{"formula": "Ti2W", "sg": "P21/m", "case": "(010) surface, 8.9 Å film", "xc": "N12", "average DOS within approximately ±0.2 eV of the Fermi level [states/eV per atom]": 1.370}
{"formula": "ordered AlAs0.8Sb0.2", "sg": "No. 8", "case": "point defect S_As (site 2 of 2), on 1 of 12 sublattice sites", "xc": "r2SCAN meta-GGA", "ΔE_sub [eV]": 0.50}